Calculated properties

zinc-blende AlN, (110) face, 15.5 Å film by hybrid DFT (HSE06) => computed band gap Eg 4.04 eV [experiment: bulk AlN (zincblende, F-43m): band gap = 5.34 eV]